Ti5Ta (P-62m) | DFT (r2SCAN) | cell volume per atom: 17.5 A^3/atom
Ti₆ZnGa (No. 200) | hybrid DFT (HSE06) (remark: without LO-TO splitting) | ω_max(Γ): 364 cm⁻¹
ordered CdSe₀.₅Te₀.₅ (No. 122), at 1.5 GPa | DFT-PBEsol | calculated VBM–CBM gap: 0.58 eV
CaRh3GaGe (P-6m2) | hybrid DFT (HSE06) | softest optical mode frequency at q = 0 (negative if unstable): 59.20 cm⁻¹
SrMgZnGa₂ (No. 119), at 1 GPa | DFT (r2SCAN) | lattice constant a: 4.371 Å | c-axis length: 11.25 Å | crystal density: 4.896 g/cm³ | average nearest-neighbor distance: 2.747 Å | shortest center-to-vertex distance in the Sr coordination polyhedron: 3.337 Å | d_max from Sr to its first coordination shell: 3.561 Å
InAl₄P₄As (No. 160), -1% uniaxial strain along [1-100] | TASK | calculated VBM–CBM gap: 1.99 eV
Ba₄BiSb₃O₁₀ (No. 1) | hybrid DFT (HSE06) | K_0: 40 GPa
Pd₃In (No. 221) | WC | softest optical mode frequency at q = 0 (negative if unstable): 124.3 cm⁻¹
scheelite LuNbO4 (I41/a) | r²SCANh | calculated VBM–CBM gap: 5.24 eV
SrTiO₃ (strontium titanium trioxide) (No. 167) | r²SCAN+D3(BJ)-ATM | direction-averaged optical dielectric constant: 5.638 | n_avg (long-wavelength limit, mean over directions): 2.374 | optical anisotropy Δn (n_e − n_o): -0.005; vs observed: SrTiO3 (Pm-3m): refractive index 2.49; SrTiO3 (perovskite, Pm-3m): electronic permittivity 5.2; SrTiO3 (phase not stated): size of the birefringence 0.0024 (single crystal, fully 18O-substituted, approximate low-temperature maximum, under 1.40 kV/cm along [110], rotating analyzer)
Ca₂Rh₃Al (No. 166) | DFT (r2SCAN) | formation energy per atom: -0.65 eV atom⁻¹
Li₅NCl₂ (No. 71), on the lattice of Li5NBr2 | hybrid DFT (HSE06) | calculated VBM–CBM gap: 3.19 eV